{"formula": "the gas-phase reaction SiF3(OiPr) → SiF3 + OiPr", "xc": "PBE0-D3(BJ)", "d_reactant(Si-O), leaving ligand [Å]": 1.593, "Σ(Wiberg-Mayer bond orders) to the leaving ligand": 0.85, "relaxed force constant of the cleaved bond, before cleavage [N/m]": 575, "q_Bader(leaving ligand) in the reactant [e]": -0.79, "vertical bond dissociation energy, electronic energy only [kJ/mol]": 526}
{"formula": "gas-phase reaction SiCl3(OCH2CF3) → SiCl3 + OCH2CF3", "xc": "PBE0-D3(BJ)", "d_reactant(Si-O), leaving ligand [Å]": 1.616, "Σ(Wiberg-Mayer bond orders) to the leaving ligand": 0.77, "relaxed force constant of the cleaved bond, before cleavage [N/m]": 504, "q_Bader(leaving ligand) in the reactant [e]": -0.81, "vertical bond dissociation energy, electronic energy only [kJ/mol]": 480}
{"formula": "gas-phase reaction SiCl3(OPh) → SiCl3 + OPh", "xc": "PBE0-D3(BJ)", "d_reactant(Si-O), leaving ligand [Å]": 1.618, "Σ(Wiberg-Mayer bond orders) to the leaving ligand": 0.77, "relaxed force constant of the cleaved bond, before cleavage [N/m]": 488, "q_Bader(leaving ligand) in the reactant [e]": -0.80, "vertical bond dissociation energy, electronic energy only [kJ/mol]": 433}
{"formula": "gas-phase reaction SiCl2(thf) → SiCl2 + THF", "case": "thf: tetrahydrofuran", "xc": "PBE0-D3(BJ)", "d_reactant(Si-O), leaving ligand [Å]": 1.972, "Σ(Wiberg-Mayer bond orders) to the leaving ligand": 0.43, "relaxed force constant of the cleaved bond, before cleavage [N/m]": 74, "q_Bader(leaving ligand) in the reactant [e]": 0.00, "vertical bond dissociation energy, electronic energy only [kJ/mol]": 98}
{"formula": "the gas-phase reaction SiMe(OH)3 → SiMe(OH)2 + OH", "xc": "PBE0-D3(BJ)", "d_reactant(Si-O), leaving ligand [Å]": 1.648, "Σ(Wiberg-Mayer bond orders) to the leaving ligand": 0.77, "relaxed force constant of the cleaved bond, before cleavage [N/m]": 455, "q_Bader(leaving ligand) in the reactant [e]": -0.83, "vertical bond dissociation energy, electronic energy only [kJ/mol]": 557}
{"formula": "gas-phase reaction Si(OH)4 → Si(OH)3 + OH", "xc": "PBE0-D3(BJ)", "d_reactant(Si-O), leaving ligand [Å]": 1.631, "Σ(Wiberg-Mayer bond orders) to the leaving ligand": 0.78, "relaxed force constant of the cleaved bond, before cleavage [N/m]": 497, "q_Bader(leaving ligand) in the reactant [e]": -0.82, "vertical bond dissociation energy, electronic energy only [kJ/mol]": 567}
{"formula": "gas-phase reaction SiCp(OMe)3 → SiCp(OMe)2 + OMe", "xc": "PBE0-D3(BJ)", "d_reactant(Si-O), leaving ligand [Å]": 1.630, "Σ(Wiberg-Mayer bond orders) to the leaving ligand": 0.78, "relaxed force constant of the cleaved bond, before cleavage [N/m]": 478, "q_Bader(leaving ligand) in the reactant [e]": -0.82, "vertical bond dissociation energy, electronic energy only [kJ/mol]": 507}